Simulation summary

cubic CdMg3Te4 (P-43m, no. 215), silicon interstitial (Si_i), ordered alloy; r2SCAN+rVV10 (remark: the spin is unsure; a lower state may be missing); local magnetic moment on the Si atom in charge state -1, within its PAW sphere: 0.18 μ_B